{"formula": "amorphous InGaZnO4 quenched at 3 K/ps", "case": "O atom (bonded to 1 In, 1 Ga and 2 Zn; 2.85 Å from the defect) at an O vacancy (charge 0; the missing O was bonded to 1 In, 1 Ga and 2 Zn; nearest metals Zn at 1.7 Å, Ga at 1.8 Å, Zn at 2.3 Å, In at 2.4 Å and Zn at 2.9 Å)", "xc": "r2SCAN meta-GGA", "remark": "not checked against measurements; a learned potential made the glass; with the core hole its sign may differ", "initial-state O 1s binding-energy shift (relative to its element's mean in the defect-free film) [eV]": 0.13, "initial-state O 1s binding-energy shift (relative to the same atom without the defect) [eV]": 0.01}